Task: estimate the r²SCAN result for Rb2EuF6 [P-3m1, trigonal].
Answer: rubidium 4p occupation number per atom 6.0, occupied Rb 4p band center relative to the valence band maximum -6.88 eV, europium 5d occupation number per atom 1.1, occupied Eu 5d band center relative to the valence band maximum -2.13 eV, europium 4f occupation number per atom 5.9 and occupied Eu 4f band center relative to the valence band maximum -1.51 eV

Q: What does r²SCAN give for BaAu4Ge3 [P4/mmm]?
A: The barium 5p occupation number per atom is 6.0, the E_F-referenced center of mass of the occupied Ba 5p partial DOS is -13.45 eV, the gold 5d occupation number per atom is 9.7, the E_F-referenced center of mass of the occupied Au 5d partial DOS is -4.68 eV, the germanium 4s occupation number per atom is 1.7 and the E_F-referenced center of mass of the occupied Ge 4s partial DOS is -8.52 eV.

Task: estimate the r²SCAN result for HfSnF6 [Fm-3m, cubic].
Answer: hafnium 5d occupation number per atom 1.4, occupied Hf 5d band center relative to the valence band maximum -4.75 eV, tin 5s occupation number per atom 1.9, occupied Sn 5s band center relative to the valence band maximum -2.78 eV, tin 5p occupation number per atom 0.6 and occupied Sn 5p band center relative to the valence band maximum -4.97 eV

Task: estimate the r²SCAN result for NaAgGa2O4 [I-4].
Answer: oxygen 2p occupation number per atom 5.0 and occupied O 2p band center relative to the valence band maximum -2.94 eV

Q: What does r²SCAN+rVV10 give for C4H6N2O [Fdd2, orthorhombic]?
A: The carbon 2p occupation number per atom is 2.7, the occupied C 2p band center relative to the valence band maximum is -5.30 eV, the hydrogen 1s occupation number per atom is 0.6, the occupied H 1s band center relative to the valence band maximum is -6.52 eV, the oxygen 2p occupation number per atom is 4.8 and the occupied O 2p band center relative to the valence band maximum is -3.61 eV.

Task: estimate the r²SCAN+rVV10 result for C22H18F4I2N2S2 [P-1, triclinic].
Answer: sulfur 3p occupation number per atom 4.3, occupied S 3p band center relative to the valence band maximum -1.46 eV, iodine 5p occupation number per atom 4.8, occupied I 5p band center relative to the valence band maximum -1.88 eV, fluorine 2p occupation number per atom 5.2 and occupied F 2p band center relative to the valence band maximum -6.46 eV

Task: estimate the r²SCAN+rVV10 result for LiAgSnCl4 [Imma].
Answer: silver 4d occupation number per atom 9.9, occupied Ag 4d band center relative to the valence band maximum -1.76 eV, tin 5s occupation number per atom 2.0, occupied Sn 5s band center relative to the valence band maximum -4.56 eV, tin 5p occupation number per atom 1.3 and chlorine 3p occupation number per atom 5.6

Q: What does r²SCAN give for SrCu5Ga7 [Imm2, orthorhombic]?
A: The copper 3d occupation number per atom is 9.7, the E_F-referenced center of mass of the occupied Cu 3d partial DOS is -3.59 eV, the gallium 4s occupation number per atom is 1.2, the E_F-referenced center of mass of the occupied Ga 4s partial DOS is -6.49 eV, the gallium 4p occupation number per atom is 2.4 and the E_F-referenced center of mass of the occupied Ga 4p partial DOS is -3.96 eV.

Task: estimate the r²SCAN result for Ti8C4ON3 [R-3m].
Answer: nitrogen 2p occupation number per atom 4.2 and E_F-referenced center of mass of the occupied N 2p partial DOS -5.03 eV

Task: estimate the r²SCAN result for K2NiF4-type distrontium ruthenate.
Answer: ruthenium 4d occupation number per atom 5.9, E_F-referenced center of mass of the occupied Ru 4d partial DOS -4.03 eV, oxygen 2p occupation number per atom 5.1 and E_F-referenced center of mass of the occupied O 2p partial DOS -3.86 eV

Q: What does r²SCAN give for La3Cu2Si4 [C2/m, monoclinic]?
A: The silicon 3p occupation number per atom is 3.0 and the E_F-referenced center of mass of the occupied Si 3p partial DOS is -2.70 eV.

Task: estimate the r²SCAN result for Ti2AgN [R-3m, rhombohedral].
Answer: titanium 3d occupation number per atom 2.7, E_F-referenced center of mass of the occupied Ti 3d partial DOS -2.36 eV, silver 4d occupation number per atom 9.8, E_F-referenced center of mass of the occupied Ag 4d partial DOS -4.78 eV, nitrogen 2p occupation number per atom 4.1 and E_F-referenced center of mass of the occupied N 2p partial DOS -5.67 eV

Q: What does r²SCAN give for chalcopyrite GaAlN2?
A: The nitrogen 2p occupation number per atom is 4.4 and the occupied N 2p band center relative to the valence band maximum is -2.44 eV.

Task: estimate the r²SCAN result for LiGeSe2 [P-1].
Answer: germanium 4s occupation number per atom 1.3, occupied Ge 4s band center relative to the valence band maximum -9.21 eV, germanium 4p occupation number per atom 2.4, selenium 4p occupation number per atom 4.6 and occupied Se 4p band center relative to the valence band maximum -2.12 eV

Task: estimate the r²SCAN result for In5Ga6 [C2/m, monoclinic].
Answer: indium 5s occupation number per atom 1.2, E_F-referenced center of mass of the occupied In 5s partial DOS -4.74 eV, indium 5p occupation number per atom 1.6, E_F-referenced center of mass of the occupied In 5p partial DOS -3.83 eV, gallium 4s occupation number per atom 1.2 and E_F-referenced center of mass of the occupied Ga 4s partial DOS -5.68 eV

Q: What does r²SCAN+rVV10 give for MgCl2·10H2O [C2/m, monoclinic]?
A: The oxygen 2p occupation number per atom is 5.0, the occupied O 2p band center relative to the valence band maximum is -3.60 eV, the hydrogen 1s occupation number per atom is 0.4, the occupied H 1s band center relative to the valence band maximum is -6.46 eV, the chlorine 3p occupation number per atom is 5.6 and the occupied Cl 3p band center relative to the valence band maximum is -0.40 eV.

Task: estimate the r²SCAN+rVV10 result for La8Ir3Te4S [R-3m, rhombohedral].
Answer: tellurium 5s occupation number per atom 1.6, E_F-referenced center of mass of the occupied Te 5s partial DOS -11.54 eV, tellurium 5p occupation number per atom 4.5, E_F-referenced center of mass of the occupied Te 5p partial DOS -3.21 eV, sulfur 3p occupation number per atom 4.6 and E_F-referenced center of mass of the occupied S 3p partial DOS -4.47 eV

Q: What does r²SCAN+rVV10 give for C6H8ClNO [P21/c]?
A: The carbon 2p occupation number per atom is 2.8, the occupied C 2p band center relative to the valence band maximum is -4.81 eV, the hydrogen 1s occupation number per atom is 0.6, the occupied H 1s band center relative to the valence band maximum is -6.64 eV, the oxygen 2p occupation number per atom is 4.7 and the occupied O 2p band center relative to the valence band maximum is -4.79 eV.

Q: What does r²SCAN give for SrAu5Zn2 [Immm]?
A: The gold 5d occupation number per atom is 9.8, the E_F-referenced center of mass of the occupied Au 5d partial DOS is -4.47 eV, the zinc 3d occupation number per atom is 10 and the E_F-referenced center of mass of the occupied Zn 3d partial DOS is -7.58 eV.

Task: estimate the r²SCAN+rVV10 result for MnOs2O8 [P-1].
Answer: manganese 3d occupation number per atom 5.0, occupied Mn 3d band center relative to the valence band maximum -3.05 eV, osmium 5d occupation number per atom 4.9, occupied Os 5d band center relative to the valence band maximum -6.48 eV, oxygen 2p occupation number per atom 4.7 and occupied O 2p band center relative to the valence band maximum -4.83 eV

Task: estimate the r²SCAN+U result for V2MoSiO6 [P1, triclinic].
Answer: oxygen 2p occupation number per atom 5.0 and occupied O 2p band center relative to the valence band maximum -5.53 eV

Q: What does r²SCAN give for Zr5C4N [R-3m, rhombohedral]?
A: The zirconium 4d occupation number per atom is 2.7, the E_F-referenced center of mass of the occupied Zr 4d partial DOS is -3.69 eV, the carbon 2p occupation number per atom is 3.3, the E_F-referenced center of mass of the occupied C 2p partial DOS is -3.01 eV, the nitrogen 2p occupation number per atom is 4.2 and the E_F-referenced center of mass of the occupied N 2p partial DOS is -4.59 eV.

Task: estimate the r²SCAN result for Sc5Ni4Pt [P4/mmm, tetragonal].
Answer: scandium 3d occupation number per atom 1.9, E_F-referenced center of mass of the occupied Sc 3d partial DOS -2.33 eV, nickel 3d occupation number per atom 8.9, E_F-referenced center of mass of the occupied Ni 3d partial DOS -2.10 eV, platinum 5d occupation number per atom 9.0 and E_F-referenced center of mass of the occupied Pt 5d partial DOS -3.91 eV

Q: What does r²SCAN give for ZrCo2RuB [P4/mmm, tetragonal]?
A: The boron 2p occupation number per atom is 2.7 and the E_F-referenced center of mass of the occupied B 2p partial DOS is -4.73 eV.

Task: estimate the r²SCAN result for La2GaGe3 [Fmmm, orthorhombic].
Answer: lanthanum 5d occupation number per atom 2.1, E_F-referenced center of mass of the occupied La 5d partial DOS -2.36 eV, lanthanum 4f occupation number per atom 0.2, E_F-referenced center of mass of the occupied La 4f partial DOS -1.53 eV, gallium 4s occupation number per atom 1.0 and E_F-referenced center of mass of the occupied Ga 4s partial DOS -7.19 eV

Q: What does r²SCAN give for Ca2Pt2InGa3 [Cm]?
A: The gallium 4s occupation number per atom is 1.3, the E_F-referenced center of mass of the occupied Ga 4s partial DOS is -6.42 eV, the gallium 4p occupation number per atom is 2.4 and the E_F-referenced center of mass of the occupied Ga 4p partial DOS is -3.01 eV.

Q: What does r²SCAN give for NiPdZn6 [P4/mmm]?
A: The nickel 3d occupation number per atom is 9.1, the E_F-referenced center of mass of the occupied Ni 3d partial DOS is -1.80 eV, the palladium 4d occupation number per atom is 9.6, the E_F-referenced center of mass of the occupied Pd 4d partial DOS is -3.62 eV, the zinc 3d occupation number per atom is 10 and the E_F-referenced center of mass of the occupied Zn 3d partial DOS is -7.82 eV.

Task: estimate the r²SCAN result for Th2PbC [R-3m, rhombohedral].
Answer: thorium 6d occupation number per atom 2.6, thorium 5f occupation number per atom 0.5, E_F-referenced center of mass of the occupied Th 5f partial DOS -1.77 eV, lead 6s occupation number per atom 1.6, E_F-referenced center of mass of the occupied Pb 6s partial DOS -8.49 eV and lead 6p occupation number per atom 2.6

Q: What does r²SCAN give for Tm8Rh5C12 [C2/m, monoclinic]?
A: The thulium 5d occupation number per atom is 1.9, the E_F-referenced center of mass of the occupied Tm 5d partial DOS is -3.76 eV, the rhodium 4d occupation number per atom is 8.2, the E_F-referenced center of mass of the occupied Rh 4d partial DOS is -2.76 eV, the carbon 2p occupation number per atom is 3.2 and the E_F-referenced center of mass of the occupied C 2p partial DOS is -5.33 eV.

Q: What does r²SCAN give for BaAg5In [I-4m2, tetragonal]?
A: The indium 5p occupation number per atom is 2.7 and the E_F-referenced center of mass of the occupied In 5p partial DOS is -2.78 eV.

Task: estimate the r²SCAN+rVV10 result for BiSb3Se6 [P21/m].
Answer: selenium 4p occupation number per atom 4.5 and occupied Se 4p band center relative to the valence band maximum -2.81 eV

Q: What does r²SCAN give for V8Ge2C3N3 [P-3m1, trigonal]?
A: The carbon 2p occupation number per atom is 3.3, the E_F-referenced center of mass of the occupied C 2p partial DOS is -4.61 eV, the nitrogen 2p occupation number per atom is 4.2 and the E_F-referenced center of mass of the occupied N 2p partial DOS is -5.76 eV.